Compound & Space group & Method & Result \\
\hline
KBa$_{4}$Np$_{3}$O$_{12}$ & R$\bar{3}$, no. 148 & r2SCAN+U & mean Bader basin volume (K) 16.1 Å³; mean Bader basin volume (Ba) 25.1 Å³; mean Bader basin volume (Np) 15.0 Å³; mean Bader basin volume (O) 15.4 Å³ \\
Sr$_{4}$Y$_{2}$Fe$_{6}$O$_{15}$ & Fmm2, no. 42 & r2SCAN+U & mean Bader basin volume (Sr) 16.9 Å³; mean Bader basin volume (Y) 11.8 Å³; mean Bader basin volume (Fe) 9.4 Å³; mean Bader basin volume (O) 13.4 Å³ \\